Simulation summary

We ran r2SCAN on the tantalum gold zinc carbide Ta4AuZnC2 (P-6m2, #187) and found that its permittivity at 633 nm (ε1) is 3.0 and its permittivity at 633 nm (ε2) is 19.